Computed values

Y2Sc2As3S (Cmmm) | PET-OMAD-S (machine-learned potential) | transverse wave speed cT in a polycrystalline solid 3.204 km s⁻¹ | Debye temperature ΘD from the average sound velocity 382.1 K
La-Ir-Zn compound LaIr3Zn2 (P6/mmm) | DFT (r2SCAN) | average DOS within approximately ±0.2 eV of the Fermi level 0.719 states/eV per atom | isotropically averaged Drude plasma energy 4.453 eV | bare in-plane plasma frequency ωp,ab 3.537 eV | free-carrier plasma energy in the c direction 5.870 eV | mean ρ0 × λ over crystal directions 12.51 10⁻¹⁶ Ω m² | basal-plane resistivity scaling figure of merit (ρ0λ) 17.47 10⁻¹⁶ Ω m²
ordered Cs1.5Rb0.5AuP (Pm), -3% equibiaxial strain in (001) | DFT-PBEsol | elastic strain energy 3.594 meV atom⁻¹ | half-trace of the in-plane stress tensor (compression negative) -0.612 GPa
Li-Zr-Pt-In compound LiZrPtIn (F-43m) | hybrid DFT (HSE06) | calculated VBM–CBM gap 1.4 eV
VClBr3 (Pmn21), under an applied pressure of 3 GPa | rVV10 (remark: without LO-TO splitting) | highest-frequency Γ mode without LO–TO splitting 456 cm-1
IBr (P21/c), at 4 GPa | PBEsol+D3 | lowest ω_opt(Γ) (< 0 if imaginary) 25.69 cm-1
FePd4Au (Pmmm) | AM05 | average DOS within approximately ±0.4 eV of the Fermi level 0.925 states/eV per atom | spin polarization near EF -28.02 % | maximum local spin moment 3.278 μ_B
HfZr2S6 (hafnium zirconium sulfide) (C2/m) | DFT (r2SCAN) | average distance d_avg from Zr to the 6 nearest atoms 2.564 angstrom | average distance d_avg from Hf to the 6 nearest atoms 2.539 angstrom
Na2AgTlBr6 (sodium silver thallium bromide) (R3) | DFT-PBEsol | volume per atom 29 Å3/atom
InGeSbSe4 (R3m) | r2SCAN+rVV10 | lowest ω_opt(Γ) (< 0 if imaginary) 35.99 cm-1
moganite (SiO2) (C2/c) | HSE12s | calculated VBM–CBM gap 8.1 eV; vs expt.: SiO2 (quartz, P3121): band gap 9.0 eV (approximate)
zinc-blende BeS (F-43m), +2% equibiaxial strain in (110) | DFT (r2SCAN) | lowest ω_opt(Γ) (< 0 if imaginary) 516.9 cm-1 | Tr(κL)/3 at 300 K 118.8 W m⁻¹ K⁻¹ | orientation-averaged phonon thermal conductivity at 300 K for isotopically pure material 127.4 W m⁻¹ K⁻¹